PBE0 predicts that K4ICl3 (Pm-3m) has a calculated band gap of 6.51 eV.
PBE+D3(BJ) gives a freestanding sheet of Se2 Sn1 Zn1 (R3m, #160) (1 layer) (remark: doubtful) an ionization energy of 6.15 eV.